Simulation summary

At the rev-vdW-DF2 level, the band of the O-H stretch of weakly hydrogen-bonded OH bonded to Si (4 modes per cell) at the reacting site before the step O-MoOCl3* + H2O → O-MoOCl2(OH)* + HCl (earlier: MoOCl4 binds at O-H and loses Cl as HCl) on (101)-oriented alpha-cristobalite SiO2 with 4.9 Q3 Si-OH surface sites per nm² (in-plane cell area of 1.6 nm²) (remark: not checked against measurements) shows an IR intensity per cell with the field normal to the surface of 110 km/mol.